Computed values

At the r2SCAN level, Fe<sub>4</sub>Pt<sub>5</sub>(110) [I4/mmm, tetragonal] (d<sub>slab</sub> = 5.7 Å) shows a work function of 4.85 eV.
At the r2SCAN level, BaGa2Si2 [Cmcm] shows a density of states within about 0.2 eV of the Fermi level of 0.132 states/eV per atom.
At the PBEsol level, Al<sub>5</sub>Fe<sub>4</sub>Ni(110) [P4/mmm, tetragonal] (d<sub>slab</sub> = 8.1 Å) shows a magnetic moment of 0.51 μB/atom.
According to r2SCAN, Au<sub>6</sub>LaSi<sub>2</sub> [P4/mmm, tetragonal] has a density of states within about 0.4 eV of the Fermi level of 0.352 states/eV per atom.
According to PET-OMat-S (machine-learned potential), Ba4PdRh7Cd4 [Cm] has a volume of 26.6 Å³/atom.
According to r2SCAN, Zr<sub>In</sub> in Ba<sub>3</sub>In<sub>2</sub>O<sub>6</sub> [I4/mmm, tetragonal] (substitution level 1/6) has a substitution energy of -5.02 eV.
At the EAM (force field) level, Ag<sub>4</sub>Cu [Cmcm, orthorhombic] shows a volume of 16.1 Å³/atom.
At the r²SCAN+D3(BJ) level, C<sub>3</sub>Hf<sub>5</sub>N<sub>4</sub>Zr<sub>2</sub> [Cm, monoclinic] shows a density of states within about 0.4 eV of the Fermi level of 0.228 states/eV per atom.
At the HSE06 level, Hf<sub>Pt</sub>[0] (site 1 of 5) in HfMgPt<sub>14</sub> [P4/mmm, tetragonal] (32-site supercell) shows a density of states within about 0.4 eV of the Fermi level of 0.721 states/eV per atom.
At the r²SCAN+rVV10 level, Mn substituting for V (site 1 of 3) in Ti5V3Al2N6 [P3m1] (11.1% Mn) (remark: doubtful: the cells may be in different spin or electronic states, so their differences needn't come from the stated change) shows a density of states within about 0.4 eV of the Fermi level of 0.453 states/eV per atom.
According to r²SCAN+rVV10, Zr<sub>Ca</sub> in As<sub>4</sub>Ca<sub>2</sub>MnPd<sub>3</sub> [P-4m2, tetragonal] (substitution level 1/8) has a density of states within about 0.4 eV of the Fermi level of 0.353 states/eV per atom, a spin polarisation near the Fermi level of 10.74 % and a largest spin moment on one atom of 4.076 μB.
At the HSE06 level, Ga substituting for Si (site 2 of 5) in Si4C [Imm2] (1 in 40) shows a density of states within about 0.4 eV of the Fermi level of 0.063 states/eV per atom.
According to HSEsol, Cu<sub>Ag</sub> in AgNi<sub>4</sub>Zr [F-43m, cubic] (substitution level 1/4) has a density of states within about 0.4 eV of the Fermi level of 0.400 states/eV per atom.
At the r2SCAN level, Al<sub>Ga</sub> in Au<sub>6</sub>Ga<sub>3</sub>Sr<sub>2</sub> [R-3c, rhombohedral] (substitution level 1/12) shows a density of states within about 0.4 eV of the Fermi level of 0.319 states/eV per atom.
According to HSE06, ClNiO<sub>3</sub>Sr<sub>2</sub>(100) [P4/nmm, tetragonal] (d<sub>slab</sub> = 7.6 Å) has a magnetic moment of 0.14 μB/atom.
At the HSE06 level, Pd<sub>Ti</sub> in InNTi<sub>2</sub> [P6<sub>3</sub>/mmc, hexagonal] (substitution level 1/16) (remark: doubtful: it includes the strain energy of another functional's geometry) shows a substitution energy of 1.80 eV.
At the r2SCAN level, Co<sub>Cu</sub> (4-fold site) in As<sub>4</sub>Ca<sub>2</sub>Cu<sub>3</sub>Mg [C222, orthorhombic] (substitution level 1/9) shows a lattice constant a of 5.977 Å, a lattice constant b of 6.012 Å, a lattice constant c of 10.37 Å, a mean distance from the doped site to its 4 nearest neighbours of 2.568 Å and a change in volume per atom of -0.138 %.
At the PET-OMat-S (machine-learned potential) level, Ag<sub>3</sub>In<sub>8</sub>Zn [Pm-3m, cubic] shows a bulk modulus of 39 GPa.
At the PBEsol level, BaCu<sub>2</sub>Sr<sub>3</sub>(110) [C2/m, monoclinic] (d<sub>slab</sub> = 12.5 Å) shows a work function of 2.59 eV.
At the HSE06 level, Ni<sub>Ir</sub> in Ir<sub>2</sub>SrZn [R-3m, rhombohedral] (substitution level 1/16) shows a density of states within about 0.4 eV of the Fermi level of 0.424 states/eV per atom.
At the HSE06 level, As<sub>S</sub> in B<sub>2</sub>Cu<sub>2</sub>SSe<sub>3</sub> [C2, monoclinic] (substitution level 1/4) (remark: doubtful: it includes the strain energy of another functional's geometry) shows a substitution energy of 1.63 eV.
At the r2SCAN level, V<sub>P</sub>[0] (site 6 of 8) in Al<sub>5</sub>In<sub>3</sub>P<sub>8</sub> [R3m, rhombohedral] (48-atom supercell, referenced to the pure elements) shows a formation energy of 4.73 eV.
At the HSE06 level, V<sub>Te</sub>[0] (site 2 of 4) in Cd<sub>3</sub>Hg<sub>3</sub>S<sub>2</sub>Te<sub>4</sub> [Pm, monoclinic] (24-site supercell) shows a calculated widest gap near the Fermi level of 0.715 eV and a calculated gap between filled and empty levels of 0.715 eV.
According to HSE06, MgPt<sub>4</sub>Sc<sub>5</sub> [P4/mmm, tetragonal] (remark: doubtful: it includes the strain energy of another functional's geometry) has a formation energy of -1.14 eV/atom.